Compound	Symmetry	System	Method	V/N [A^3/atom]
tetraarsenic triselenide	R-3m, rhombohedral	uniaxial strain ε = +0.75% along [1-100]	r2SCAN+D3(BJ)	22.8
LaSiZn	P63/mmc, hexagonal	-	MS-PBEl	22.5
InAsSSe3	P1	-	TM	27.4
MoSnY	P4/nmm, tetragonal	-	DFT-PBEsol	21.8